At the r2SCAN + T-matrix and Boltzmann transport level, Na_i in 4H-SiC (polytype 4H, defect charge +1, defect conc. 1E20/cm3, excl. free-carrier scattering, directional avg.) (remark: this method missed its lab check on dopants that give free carriers; the defect's scattering is probably a little low) shows a lattice thermal conductivity at 300 K with defect scattering from force-constant changes only (defect mass neglected) of 323 W m-1 K-1.